Simulation summary

| crystal | symmetry | functional | result |
|---|---|---|---|
| Ag4Co2F9 | C2/c | r²SCAN+U | electrons per atom (filled shells, Ag 4d) 9.9; band centre from the Fermi level (filled shells, Ag 4d) -1.24 eV; electrons per atom (filled shells, Co 3d) 7.0; band centre from the Fermi level (filled shells, Co 3d) -3.37 eV; electrons per atom (filled shells, F 2p) 5.7; band centre from the Fermi level (filled shells, F 2p) -4.14 eV |
| triclinic C26H24N2O4 | P-1 | r²SCAN+rVV10 | elastic constant (C11) 20.0 GPa; elastic constant (C12) 9.7 GPa; elastic constant (C13) 7.8 GPa; elastic constant (C22) 40.8 GPa; elastic constant (C23) 12.2 GPa; elastic constant (C33) 14.6 GPa |
| monoclinic AgAuSe | Cc | r²SCAN+rVV10 | electron effective mass 0.25 m_e |
| hexagonal Hf3Ni2Cu3 | P-62m | r2SCAN | states at the Fermi level per eV per atom of its element (Hf 5d) 0.86; states at the Fermi level per eV per atom of its element (Ni 3d) 0.24; states at the Fermi level per eV per atom of its element (Cu 3d) 0.10 |
| hexagonal La6PtAs2 | P-62m | r²SCAN+rVV10 | states at the Fermi level per eV per atom of its element (La 5d) 0.86; states at the Fermi level per eV per atom of its element (La 4f) 0.10; states at the Fermi level per eV per atom of its element (Pt 5d) 0.12; states at the Fermi level per eV per atom of its element (As 4s) 0.015; states at the Fermi level per eV per atom of its element (As 4p) 0.15 |
| rhombohedral HgIrF6 | R-3 | r2SCAN | hole mass (in the ab plane) 5.9 m_e; hole mass (along c) 5.8 m_e |
| triclinic C20H30N2O6P2 | P-1 | r²SCAN+rVV10 | electron effective mass 46.00 m_e |
| trigonal CsErMnCl6 | P312 | r²SCAN+U+rVV10 | electron effective mass 5.90 m_e |